Calculated properties

Q: What does r2SCAN+U give for spinel MnIn2O4?
A: The average volume per atom is 13.2 Å³ per atom.